First-principles data

amorphous InGaZnO4, O atom (bonded to 1 In and 3 Ga; 2.63 Å from the defect) (the lower in coupling of 2 such) at interstitial H (charge +1; as a hydroxyl; nearest metals Ga at 2.3 Å, In at 2.6 Å, Ga at 2.6 Å, Zn at 2.7 Å and Ga at 2.9 Å)
functional: DFT-r2SCAN
remark: such values missed their lab check; a learned potential made the glass; the sign means little, as η is near 1
nuclear quadrupole coupling constant C_Q of ¹⁷O: -3.01 MHz
quadrupolar asymmetry: 0.96